Simulation summary

[DFT-PBEsol] ordered GaP₀.₂As₀.₈ [#119]: lowest Γ-point phonon frequency excluding acoustic modes (imaginary reported as negative) = 60.49 cm⁻¹
[PET-OMat-S (machine-learned potential)] CrMnAl₂ [#99]: lowest Γ-point phonon frequency excluding acoustic modes (imaginary reported as negative) = 229.7 cm⁻¹